crystal & space group & method & bulk modulus [GPa] \\
\hline
tetragonal MgCdO$_2$ & P4/mmm & MACE-MPA-0 (machine-learned potential) & 138 \\